Computed values

Within r2SCAN+D3(BJ), AlSbSiS (space group P3m1) is found to have an electron effective mass of 0.48 mₑ.

ZnCuAgSiTe4 (space group I-4) was studied in GGA-PBEsol (remark: doubtful), where its electron effective mass equals 0.06 mₑ.

Al7GaP3As4Sb (space group Pm) was studied in r2SCAN meta-GGA, where its electron effective mass equals 0.31 mₑ.

Au2K6IBr3 (space group C2) was studied in GGA-PBEsol, where its electron effective mass equals 0.88 mₑ.